{"formula": "ordered Cd₀.₇₅Hg₀.₂₅S₀.₇₅Se₀.₂₅", "sg": "Cm, #8", "case": "gold at the mercury position (Au_Hg), 1 in every 4 substituted", "xc": "MACE-MPA-0 (machine-learned potential)", "substitutional energy [eV]": 0.83}
{"formula": "Ti₂Ag", "sg": "I4/mmm, #139", "case": "tin at the titanium position (Sn_Ti), 1 in every 18 substituted", "xc": "DFT (r2SCAN)", "a-axis length [Å]": 2.936, "c lattice constant [Å]": 11.99, "average distance from the impurity site to the 12 nearest atoms [Å]": 2.917, "volumetric strain based on volume per atom [%]": 0.844}
{"formula": "YLuLa₆O₂", "sg": "Pmma, #51", "xc": "DFT (PBEsol)", "ΔE_f [eV per atom]": -1.18}
{"formula": "Y2RuNi", "sg": "P4/mmm", "case": "La substituting for Y, 1 in 16", "xc": "DFT (PBEsol)", "average DOS within approximately ±0.4 eV of the Fermi level [states/eV per atom]": 0.474}
{"formula": "(101) tetragonal Ag₂CdI₄ surface", "sg": "I4̄2m, #121", "case": "t_film = 11.3 Å", "xc": "HISS", "theoretical minimum direct energy gap [eV]": 3.724}
{"formula": "CdZn₂O₃", "sg": "I4̄m2, #119", "xc": "DFT (PBEsol)", "remark": "doubtful: the gap is so narrow that the bands may be crossed or inverted", "theoretical minimum direct energy gap [eV]": 0.086}
{"formula": "Cd2HgS3", "sg": "Cmc21", "case": "(010) surface, 3.6 Å film", "xc": "TM", "E_vac − E_CBM [eV]": 3.89}
{"formula": "MnFe₆Ge₆", "sg": "P6/mmm, #191", "xc": "DFT (PBEsol)", "remark": "without LO-TO splitting", "highest Γ-point phonon frequency [cm-1]": 370}
{"formula": "La2Y3LuO9", "sg": "P3m1", "case": "neutral Lu-on-Y antisite (site 2 of 3), 45-atom cell", "xc": "hybrid DFT (HSE06)", "theoretical width of the largest electronic gap close to E_F [eV]": 5.501, "theoretical electronic gap between occupied and empty levels [eV]": 5.501}
{"formula": "ordered Mg₀.₂₅Cd₀.₂₅Hg₀.₅Te", "sg": "P4̄2m, #111", "case": "zinc at the cadmium position (Zn_Cd), 1 in every 4 substituted", "xc": "DFT (r2SCAN)", "a-axis length [Å]": 6.528, "c lattice constant [Å]": 6.485, "average distance from the impurity site to the 4 nearest atoms [Å]": 2.670, "volumetric strain based on volume per atom [%]": -1.306}
{"formula": "Ca₂Ag₆Zn", "sg": "P3̄m1, #164", "xc": "hybrid DFT (HSE06)", "average DOS within approximately ±0.4 eV of the Fermi level [states/eV per atom]": 0.294}
{"formula": "Pt₈Ga", "sg": "I4/mmm, #139", "case": "iridium at the platinum position (Ir_Pt) (next to 2 Ga and 10 Pt), 1 in every 24 substituted", "xc": "r²SCAN+SOC", "remark": "doubtful: it includes the strain energy of another functional's geometry", "substitutional energy [eV]": 0.46}
{"formula": "Ca₂RhPdSn₄", "sg": "Amm2, #38", "case": "neutral antisite calcium on the rhodium sublattice (Ca_Rh), 32-atom simulation cell", "xc": "hybrid DFT (HSE06)", "average DOS within approximately ±0.4 eV of the Fermi level [states/eV per atom]": 0.331}
{"formula": "PtTe", "sg": "R3̄m, #166", "xc": "HISS", "average DOS within approximately ±0.4 eV of the Fermi level [states/eV per atom]": 0.348}
{"formula": "ScZr₂N₃", "case": "(101̄0)-oriented film, approx. thickness: 11 Å, orientation: {211} (parent cubic basis)", "xc": "DFT (PBEsol)", "average DOS within approximately ±0.2 eV of the Fermi level [states/eV per atom]": 0.404}
{"formula": "ordered Hf₀.₄Zr₀.₆S₁.₄Se₀.₆", "sg": "Cm, #8", "case": "two-dimensional (2D) nanosheet, 2 monolayers", "xc": "r²SCAN+D3(BJ)", "orientationally averaged effective hole mass (harmonic average) [m0]": 0.245}